compound; system; method; remark; result
gaseous Ca(allyl)2; name: bis(allyl)calcium; CCSD(T)//ωB97X-D3(BJ); not checked against measurements; "vertical ionization energy 7.30 eV; adiabatic ionization energy 6.80 eV; adiabatic electron affinity 0.37 eV; anion vertical detachment energy 0.67 eV"
gaseous Rh(acac)(C4H6); name: (acetylacetonato)(butadiene)rhodium; ωB97M-V//ωB97X-D3(BJ); not checked against measurements; "vertical ionization energy 7.45 eV; adiabatic ionization energy 7.17 eV; adiabatic electron affinity 0.29 eV; anion vertical detachment energy 1.07 eV"
gaseous CoMe(CO); name: carbonyl(methyl)cobalt; PBE0-D3(BJ)//ωB97X-D3(BJ); not checked against measurements; "vertical ionization energy 8.38 eV; adiabatic ionization energy 7.82 eV; vertical electron affinity 0.81 eV"
gaseous SiO; name: silicon monoxide; PBE0-D3(BJ)//ωB97X-D3(BJ); -; "vertical ionization energy 11.41 eV; adiabatic ionization energy 11.40 eV"
gaseous 1,4-C6H4(NH2)2; name: 1,4-diaminobenzene; ωB97M-V//ωB97X-D3(BJ); -; "vertical ionization energy 7.13 eV; adiabatic ionization energy 6.59 eV"
gaseous SeMe(CF3); name: methyl(trifluoromethyl)selenium; ωB97M-V//ωB97X-D3(BJ); -; vertical ionization energy 9.42 eV
gaseous SiH2(NMe2); name: (dimethylamido)dihydridosilicon; PBE0-D3(BJ)//ωB97X-D3(BJ); not checked against measurements; "vertical ionization energy 7.10 eV; adiabatic ionization energy 6.38 eV; vertical electron affinity 0.27 eV; adiabatic electron affinity 0.99 eV; anion vertical detachment energy 1.79 eV"
gaseous SiMeEt; name: ethyl(methyl)silicon; CCSD(T)//ωB97X-D3(BJ); not checked against measurements; "vertical ionization energy 8.19 eV; adiabatic ionization energy 7.74 eV; vertical electron affinity 0.35 eV; anion vertical detachment energy 0.55 eV"